Crystal & Symmetry & Case & Theory & Remark & Result \\
\hline
hexagonal FrScSe₂ & No. 194 & Bi substitutional on Se (BiSe), substituted fraction x = 1/16 & B1WC & - & calculated widest gap near the Fermi level 0.805 eV; calculated gap between filled and empty levels 0.000 eV \\
cubic MgRuNiAl & No. 216 & neutral Al-on-Ni antisite defect (AlNi), 32-atom simulation cell, with respect to the elemental phases & SCAN & doubtful: it includes the strain energy of another functional's geometry & formation energy 0.18 eV \\
monoclinic ordered In₂Te₀.₂₅Se₀.₂₅S₀.₅ & No. 8 & - & hybrid DFT (HSE06) & doubtful: it includes the strain energy of another functional's geometry & formation energy -0.28 eV per atom \\
orthorhombic Cd₂ZnSeTe₂(100) surface & No. 36 & slab thickness = 13.2 Å & hybrid DFT (HSE06) & - & electron affinity 3.72 eV \\
hexagonal LaZnAsN(11-20) surface & No. 186 & slab thickness = 10.0 Å & DFT (LDA) & doubtful: it includes the strain energy of another functional's geometry & surface energy 0.88 J/m² \\
trigonal Ba₃Fe₃Si₂TaO₁₄ & No. 150 & neutral missing Fe atom (VFe), cell size N_atoms = 46 & N12 & not the ground state & calculated gap between filled and empty levels 0.160 eV \\
hexagonal Ti₆CuAl & No. 187 & neutral Al-on-Ti antisite defect (AlTi) (site 1 of 2), 24-atom simulation cell, with respect to the elemental phases & DFT (PBEsol) & - & formation energy -0.44 eV \\
monoclinic Pb₃S₂Br₂ & No. 12 & - & DFT (LDA) & - & hole mass (harmonic mean over directions) 0.356 m_e \\
hexagonal Pb₆SeS₅ & No. 189 & - & MACE-MPA-0 (machine-learned potential) & - & formation energy -0.50 eV per atom \\
triclinic Ag₅Au₃O₈ & No. 2 & - & SOGGA11 & doubtful: it includes the strain energy of another functional's geometry & energy of mixing from AuO and AgO in the C2/c structure 1.431 meV/atom \\
Ir3Co4Pt & P4mm & (110) surface, 7.5 Å film & DFT (PBEsol) & - & work function 5.32 eV \\
rhombohedral BaAgZn₂ & No. 160 & - & DFT (r2SCAN) & - & volume 25.6 Å³ per atom \\